Compound	Theory	Remark	ΔEr (each adsorbed species calculated separately) [eV]
CHCCHC(a) → 2 CHC(a) over Rh(100)	rev-vdW-DF2	not checked against measurements	-0.22
reaction Al(CH3)F* → AlF* + CH3* on Al-terminated D0₂₃-ZrAl3(110)	optB88-vdW//rev-vdW-DF2	this method puts whole depositions too far uphill	0.62